Calculated properties

## monoclinic ZrO2 (P21/c), Ga on Zr's site next to Ge on Zr's site, in its lowest form at each charge
r²SCAN results
remark: not checked against measurements
lowest diagonal component of the elastic dipole tensor in its principal axes, for charge state -1 and a Fermi level at the valence band edge (positive if it swells the crystal): -18.2 eV
median eigenvalue of Pij for q = -1 and EF = Ev (positive = lattice expansion): -5.6 eV
elastic dipole tensor, max. principal value (q = -1, EF at VBM, > 0 for expansion): 1.6 eV

## hydroxylated monoclinic HfO2(001), with 7.6 bridging OH per nm², reaction O-H* + O-BCl2* → (O)2BCl* + HCl (later ligand exchange; following O-H* + BCl3 → O-BCl2* + HCl; the grafted B is bonded to two O of the surface), 1.06 nm² supercell
HSE06-D3(BJ)//r²SCAN+rVV10 results
theoretical final-state band gap Eg of the thin slab (with surface states, without any gas-phase product): 5.83 eV
post-reaction HOMO level of the slab relative to E_vac (any gaseous by-product removed): -7.90 eV
lowest unoccupied energy level of the product slab with respect to vacuum, without any gaseous by-product: -2.07 eV

## gas-phase reaction VCl4 → VCl3 + Cl
a collision-limit estimate on CCSD(T)//PBE0-D3(BJ) results
remark: not checked against measurements; the program warned about an electronic state
log10(k∞,max/s⁻¹) at 200 °C: -15.5
log10(k∞,max/s⁻¹) at 300 °C: -9.8
log10(k∞,max/s⁻¹) at 400 °C: -5.8

## OH-terminated amorphous SiO2 (4.1 OH nm⁻²), loss peak (mostly the scissor of CH2 bonded to two C) in the infrared difference spectrum (after less before, reacting groups only, field normal to the surface, 20 cm-1 line width) of the step O-H* + O-Ru(EtCp)* → (O)2Ru* + EtCpH (earlier: Ru(EtCp)(dmpd) binds at O-H and loses dmpd as Hdmpd; dmpd = 2,4-dimethylpentadienyl), cell area 1.5 nm²
r²SCAN+rVV10 results
remark: not checked against measurements; one small patch, and a learned potential made the glass; the product may have lower forms
IIR lost per cell (one line of equal height): 2.1 km/mol

## O vacancy near the SiO2/Si(001) interface (model 3), depth in a-SiO2 = 5.6 Å, relative to interface 1
r²SCAN results
remark: one site in one model; one charge is only metastable; includes a wider rearrangement of the stack; the same calculation in HSE06 missed its lab check
+2/+1 trap level above the silicon valence band edge: 0.90 eV
+2/0 trap level above the silicon valence band edge: -0.53 eV
+1/0 trap level above the silicon valence band edge: -1.95 eV

## NbB2 (niobium diboride) (No. 191), migration of the platinum interstitial
r²SCAN results
local magnetic moment on Pt in the most stable configuration: 0 Bohr magnetons
defect relaxation volume in the ground state: 25.6 Å^3
closest Pt-B contact in the lowest-energy structure: 2.02 Å

## 3C-silicon carbide, substitutional indium on the carbon site, 1 × 10^20 defects per cm^3, each with charge +1 and 2 unpaired electrons, no phonon scattering by free carriers
PBEsol (partly with r²SCAN force constants) + T-matrix and Boltzmann transport results
remark: the same calculation in r2SCAN missed its lab check on dopants that give free carriers; leaves out scattering by the defect's spin or reorientation; rough, as its electronic state depends on the k-points
mean phonon-defect scattering rate at 2 THz (mass perturbation only): 1.4 ns⁻¹
mean phonon-defect scattering rate at 3 THz (mass perturbation only): 12 ns⁻¹
mean phonon-defect scattering rate at 4 THz (mass perturbation only): 99 ns⁻¹
mean phonon-defect scattering rate at 6 THz (mass perturbation only): 230 ns⁻¹
mean phonon-defect scattering rate at 8 THz (mass perturbation only): 76 ns⁻¹
mean phonon-defect scattering rate at 12 THz (mass perturbation only): 86 ns⁻¹

## amorphous Al2O3 on amorphous SiO2, Al atom (bonded to 4 O at 1.73 to 1.85 Å; 2.3 Å from the defect's centre; 3.6 Å into the amorphous Al2O3 from the interface) at an O vacancy (charge 0; 5.2 Å into the amorphous Al2O3 from the interface) in a stack
HSE06 ΔSCF results
remark: atoms' shifts narrowly missed their lab check; one small model of the interface; the frozen core made Al's shifts 12% off in test molecules
change in the same atom's Al 2p binding energy on introducing the defect: -0.38 eV

## rutile titania, substitutional molybdenum on the titanium site, charge -1, spin 3/2, about D2h symmetry, nucleus: Ti with 6 O at 1.92 to 2.00 Å, 3.56 Å from the atom with the most spin, mean of 4 alike
HSE results
remark: not checked against measurements
⁴⁷Ti quadrupolar coupling constant: -12.2 MHz
asymmetry parameter of the electric-field-gradient (EFG) tensor: 0.71

## excess carbon atom in a-Ta2N, in one cell, at the highest saddle of the easiest endless path, with nearby atoms Ta 2.01, Ta 2.02, Ta 2.21, Ta 2.25, Ta 2.51 Å away, without zero-point energy
PBEsol on rescaled r²SCAN geometries results
remark: not checked against measurements; a most stable site has a host atom moved to another place, and a lower one may have been missed; for H in metallic glasses such barriers are mostly above the measured ones; a learned potential made the glass
diffusion barrier: 2.69 eV

## α-H elimination from adsorbed CpRu(CO)2(C2H5) to CpRu(CO)2(CHCH3)* + H* on Ru(0001) precovered with 5.0 C2H5/nm², surface cell area 1.59 nm²
RPBE//rev-vdW-DF2 results
remark: the layer rearranges into a higher form than its reference, and a lower one may exist; the search may have missed a lower arrangement of the layer; any barrier to entering the layer is left out
TS energy vs. gas-phase reactant: 3.38 eV

## ZrN (zirconium mononitride) (No. 225), argon interstitial, lowest-energy site, kick-out configuration with Ar on the N site, Ar coordinated by 4 N and 6 Zr, host N displaced from lattice sites, Ar referenced to Ar gas
RPBE on rescaled r²SCAN geometries results
remark: not checked against measurements; the small cell strains the interstitial, raising its energy
E_sol (no ZPE): 12.62 eV
energy of dissolution (r2SCAN ZPVE included): 12.68 eV